reaction RhCl(PF3)2* + H* → Rh(PF3)2* + HCl* on Rh(111) precovered with 12.7 H per nm², surface cell area 1.57 nm²
functional: rev-vdW-DF2
remark: this method missed its lab check on clean surfaces' barriers; the clean surface's cell may differ in width; the clean surface's value is doubtful
energy of the transition state less that on the clean surface, both relative to the gas: 0.21 eV

reaction Ru(acac)2(CO)2* → Ru(CH3C(O)CHC(CH2)O)(acac)(CO)2* + H* on Ru(0001) precovered with 15.7 Si per nm², 1.59 nm² cell, acac: acetylacetonate
functional: r²SCAN+rVV10//rev-vdW-DF2
remark: the same calculation in rev-vdW-DF2 missed its lab check on clean surfaces' barriers; the search may have missed a lower arrangement of the layer; the barrier may be too low, as DFT didn't follow the whole path; it binds differently on the clean surface; the clean surface's cell may differ in width
energy of the transition state less that on the clean surface, both relative to the gas: 3.16 eV

reaction MoO2F2* + B* → MoO2F* + BF* on Mo(110) precovered with 23.2 B per nm², surface cell area 1.12 nm²
functional: optB88-vdW//rev-vdW-DF2
remark: the same calculation in rev-vdW-DF2 missed its lab check on clean surfaces' barriers; it binds differently on the clean surface
energy of the transition state less that on the clean surface, both relative to the gas: 2.89 eV

reaction O2* → 2 O* on Ir(111) precovered with 1.2 (MeCp) per nm², surface cell area 1.61 nm²
functional: RPBE//rev-vdW-DF2
remark: the clean surface's cell may differ in width
energy of the transition state less that on the clean surface, both relative to the gas: -0.09 eV

Br loss from MoO2Br2* to give MoO2Br* and Br* on the Si-terminated (112) facet of tetragonal-phase MoSi2 already carrying 12.1 O adatoms per nm², surface cell area 1.24 nm²
functional: r²SCAN+rVV10//rev-vdW-DF2
remark: the same calculation in rev-vdW-DF2 missed its lab check on clean surfaces' barriers; the layer has a lower arrangement that the search missed; the surface itself rearranges; the layer rearranges into a higher form than its reference, and a lower one may exist; may include a further rebuilding of the surface; it binds differently on the clean surface
energy of the transition state less that on the clean surface, both relative to the gas: 3.18 eV

reaction SiH2I2* → SiH2I* + I* on Si-terminated PtSi(011) (axes b < a < c) precovered with 6.3 Cl per nm², surface cell area 1.58 nm²
functional: rev-vdW-DF2
remark: this method missed its lab check on clean surfaces' barriers; the barrier may be too high, as the path starts above the reactants' lowest state; the layer rearranges into a higher form than its reference, and a lower one may exist; it binds differently on the clean surface
energy of the transition state less that on the clean surface, both relative to the gas: 1.58 eV

reaction NbCp(CO)4* → Nb(cyclo[CCHCHCHCH])(CO)4* + H* on Si-terminated NbSi2(10-12) precovered with 15.6 Nb per nm², surface cell area 2.05 nm²
functional: RPBE//rev-vdW-DF2
remark: the barrier may be too high, as the path starts above the reactants' lowest state; the clean surface was searched harder than the layer; the clean surface's value is doubtful
energy of the transition state less that on the clean surface, both relative to the gas: -5.17 eV

reaction Al(CH3)3* → Al(CH3)2* + CH3* on Al/Ni-terminated NiAl(110) precovered with 7.5 CH3 per nm², surface cell area 0.94 nm²
functional: rev-vdW-DF2
remark: this method missed its lab check on clean surfaces' barriers; the barrier may be too high, as the path starts above the reactants' lowest state; the saddle has no imaginary mode on a rigid slab; it binds differently on the clean surface
energy of the transition state less that on the clean surface, both relative to the gas: 1.33 eV

reaction SiH3CH3* → CH3* + SiH3* on Si-terminated IrSi(011) (axes b < a < c) precovered with 3.2 (Cp) per nm², surface cell area 1.57 nm²
functional: optB88-vdW//rev-vdW-DF2
remark: the same calculation in rev-vdW-DF2 missed its lab check on clean surfaces' barriers; only an estimate, as no saddle converged; the clean surface's cell may differ in width; it binds differently on the clean surface
energy of the transition state less that on the clean surface, both relative to the gas: 0.65 eV